An O atom (bonded to 1 Ga and 2 Zn; 2.74 Å from the defect) at interstitial H (charge -1; as H on metal; nearest metals Ga at 1.6 Å, Zn at 2.4 Å, Ga at 3.3 Å, Zn at 3.4 Å and Zn at 3.5 Å) in amorphous InGaZnO4 of low density (4.75 g/cm³) was studied in LAK on r2SCAN geometries (remark: such values missed their lab check; a learned potential made the glass; usually not the lowest form at this charge), where its ¹⁷O quadrupole coupling constant (C_Q) equals 5.27 MHz.